At the r2SCAN meta-GGA level, O vacancy with added N near the amorphous SiO2/amorphous InGaZnO4 interface (0.3 Å into the a-SiO2 from interface 1) (remark: one site in one model; a metastable level in HSE06; the defect moves or rebonds away from this site; includes a wider rearrangement of the stack; the same calculation in HSE06 missed its lab check) shows a defect level (+3/+2) above E_V of a-InGaZnO4 of 1.13 eV. According to HISS, C on O's site near the interface of amorphous HfO2 on amorphous InGaZnO4 (0.9 Å into the amorphous InGaZnO4 from interface 1) (remark: one site in one model; one charge is only metastable; the glass itself may hold the carrier; includes a wider rearrangement of the stack; the same calculation in HSE06 missed its lab check) has a defect level (+4/+2) above E_V of a-InGaZnO4 of 4.07 eV and a defect level (+2/0) above E_V of a-InGaZnO4 of 4.14 eV. According to r2SCAN meta-GGA, O vacancy with added N near the amorphous Al2O3/amorphous InGaZnO4 interface (0.2 Å into the a-InGaZnO4 from interface 1) (remark: one site in one model; a metastable level in HSE06; the glass itself may hold the carrier; the defect moves or rebonds away from this site; includes a wider rearrangement of the stack; its depth differs with its charge; the same calculation in HSE06 missed its lab check) has a defect level (+4/+3) above E_V of a-InGaZnO4 of 1.10 eV.